Simulation summary

compound & case & functional & remark & net Ir gain per ALD cycle at a substrate temperature of 300 °C [atoms/nm²] & net Ir gain per ALD cycle at a substrate temperature of 400 °C [atoms/nm²] \\
\hline
thermal Ir ALD on Ir(111) using Ir(EtCp)(CO)2 followed by CH$_3$CH$_2$I and then H$_2$ & doses: 10 Pa for 2 s then 100 Pa for 10 s then 100 Pa for 10 s, with 5 s purges & a mean-field microkinetic model on RPBE//rev-vdW-DF2 (worse than guessing on published processes) & this model missed its lab check; the precursor already loosens a ligand as it lands; the model has no sink for the precursor's carbon, so any that stays limits growth; unlimited, CVD-like growth from an endless supply of gas, with solid C favoured & 0.16 & 3.6 \\